Simulation summary

Q: What does LDA give for Ta2ZrNbSi3Ge [Pm] (1 + 1 superlattice)?
A: The N(E) within ~0.4 eV of E_F is 0.496 states/eV per atom.

Q: What does r²SCAN give for monoclinic LaHO2 [P2_1/m]?
A: The average distance from La to its 7 nearest neighbors is 2.498 angstrom.

Q: What does r2SCAN+D3(BJ) give for a freestanding sheet of AuInSe2 (two layers, turned 180°, Au over Se)?
A: The N(E) within ~0.2 eV of E_F is 0.153 states/eV per atom.

Q: What does LDA give for ZrBr4 [P2/c] (remark: doubtful)?
A: The hole eff. mass (directional harmonic avg.) is 0.968 m_e.

Q: What does PET-OMat-S (machine-learned potential) give for trigonal ordered Hg0.5Mg0.25Zn0.25S [P3m1] (1 + 1 superlattice)?
A: The formation energy from the elements is -0.59 eV/atom.

Task: estimate the rev-vdW-DF2 result for a freestanding sheet of GeBiSbTe4 (two layers, parallel, Te over Ge).
Answer: lattice constant a 4.275 angstrom, average nearest-neighbour interatomic distance 3.003 angstrom, thickness t measured between outermost atomic centres 25.59 angstrom and centre-to-centre interlayer spacing 14.37 angstrom

Q: What does r2SCAN+D3(BJ) give for a freestanding sheet of ScSbTe3 (two layers, turned 180°, Te over a deeper Te)?
A: The binding energy per unit area between the two layers is 0.289 J/m^2.

Q: What does GGA-PBEsol give for hexagonal ordered YNbN2Se0.5S0.5 [P-6m2] (1 + 1 superlattice)?
A: The formation energy from the elements is -1.45 eV/atom.

Task: estimate the GGA-PBEsol result for monoclinic ordered Ga0.5Al0.25In0.25As0.5Sb0.5 [Pm] (1 + 1 superlattice).
Answer: cell volume per atom 26.9 Å³ per atom

Task: estimate the LDA result for a sheet of BiSbTe3 (two layers, turned 180°, Te over Bi) (remark: doubtful).
Answer: ionization potential (IP) 5.14 eV

Q: What does SevenNet-l3i5+D3(BJ) (machine-learned potential) give for rhombohedral ordered Zn0.5Cd0.5CO3 [R-3] (1 + 1 superlattice)?
A: The cell volume per atom is 10.6 Å³ per atom.

Q: What does GGA-PBE give for monoclinic RuNiGeSi [Pm]?
A: The lattice constant a is 5.677 angstrom, the cell parameter along the b axis is 3.109 angstrom, the lattice parameter c is 6.196 angstrom, the crystallographic density D_x is 7.910 g cm⁻³, the average nearest-neighbour interatomic distance is 2.377 angstrom and the lattice parameter β (conventional cell) is 90.11 °.